- L10 MnGa: r2SCAN orientation-averaged linear expansion coefficient α(300 K) 16.8 ×10⁻⁶ K⁻¹, fully quasi-harmonic thermal expansion coefficient at room temperature 18.6 ×10⁻⁶ K⁻¹, electronic contribution to the thermal expansion coefficient 0.1 ×10⁻⁶ K⁻¹, average Gruneisen parameter at room temperature 1.73, thermal pressure coefficient at room temperature 4.8 MPa/K, volumetric expansion from zero-point vibrations relative to the static lattice 0.65 % of volume
- Cu3TaTeSe2S (No. 8), p-type carriers: HSE06 + SOC thermoelectric power at 600 K and a carrier density of 1e+18 cm⁻³ 520 μV/K, thermoelectric power at 600 K and a carrier density of 1e+19 cm⁻³ 326 μV/K, thermoelectric power at 600 K and a carrier density of 1e+20 cm⁻³ 162 μV/K, thermoelectric power at 600 K and a carrier density of 1e+21 cm⁻³ 87 μV/K
- GaRhSe3 (No. 62): r²SCAN+rVV10 average second-order on-site IFC of Ga atoms 163 N/m, average second-order on-site IFC of Rh atoms 251 N/m, average second-order on-site IFC of Se atoms 155 N/m
- Zr5Sb4 (No. 193): r2SCAN Zr phonon band center 144 1/cm, Sb phonon band center 133 1/cm